Computed values

tantalum (Im-3m), (112)[11-1] shear loading, all other σ_ij = 0
functional: DFT (PBEsol)
remark: not checked against measurements; the functionals may not fail in the same way
engineering shear strain at peak shear stress: 42 %

platinum (Fm-3m), (001)[110] shear loading, all other σ_ij = 0
functional: DFT (PBEsol)
remark: not checked against measurements; sensitive to the electronic smearing; in r2SCAN an instability sets in before the peak
engineering shear strain at peak shear stress: 15.8 %